Calculated properties

BaO6Ta2 [P-31m, no. 162] by MACE-MPA-0+D3(BJ) (machine-learned potential) => formation energy per atom -3.20 eV/atom
AlNi6Zr [P4/mmm, no. 123], neutral missing zirconium atom (VZr), 32 atoms per supercell, pure elements as reference by MACE-MPA-0 (machine-learned potential) => E_f 4.06 eV
Mg4NbO9Ta [P3c1, no. 158] by DD-r2SCANH => theoretical bandgap energy 6.74 eV
AsSe5Y6 [C2/m, no. 12], (010) face, t_film = 6.0 Å by PBEsol => WF 2.75 eV
MoS3TeW [Pm, no. 6] by evGW0@r2SCAN => theoretical bandgap energy 1.00 eV
CoSi [P21/c] by r2SCAN => formation energy per atom -0.47 eV/atom [experimental value: CoSi (P213): formation enthalpy -100.4 kJ/mol (298 K)]
BiInO2 [R-3m, no. 166] by r2SCAN+D3(BJ)-ATM => volume 16.7 Å^3/atom
MnHfF6 [R-3] by HSE06 (remark: doubtful) => theoretical bandgap energy 5.93 eV
AlGaIn2P4 [Pc, no. 7], neutral indium-on-aluminum antisite (InAl), 32 atoms per supercell, pure elements as reference by MACE-MPA-0 (machine-learned potential) => E_f 0.70 eV
AsIn3NSb [Imm2, no. 44], cadmium at the indium position (CdIn) (site 1 of 3), 1 out of 15 by PBEsol (remark: doubtful: it relaxed to a cell whose proportions differ from the given one's by over 8%) => energy of substitution -0.20 eV
SnGe15 [R3m], neutral Ge vacancy (site 14 of 15), 48-atom cell, Sn-rich by OFR2 (remark: doubtful: it includes the strain energy of another functional's geometry) => E_f 2.68 eV
AsLa2Pd2Si [P-6m2, no. 187], (11-20) face, t_film = 6.4 Å by optPBE-vdW => WF 3.68 eV
Ca6NiAs2 [P-62m], (10-10) surface, 6.8 Å film by PBEsol => N(E) within ~0.2 eV of E_F 0.657 states/eV per atom
AgCd2GaS2Se2 [Pm, no. 6], zinc at the gallium position (ZnGa), 1 out of 4 by r2SCAN => cell parameter a 6.846 Å, lattice parameter b 4.050 Å, c 7.281 Å, mean distance between the dopant and its 4 nearest neighbours 2.475 Å, volumetric strain based on volume per atom -0.805 %
AsPt5Zn [P4/mmm, no. 123], neutral interstitial boron atom (B_{i}), 28 atoms per supercell, pure elements as reference by optB88-vdW (remark: doubtful: it includes the strain energy of another functional's geometry) => E_f 0.91 eV
InPdZr6 [Pm-3, no. 200], neutral missing palladium atom (VPd), 32-atom simulation cell by HSE06 => N(E) within ~0.4 eV of E_F 0.853 states/eV per atom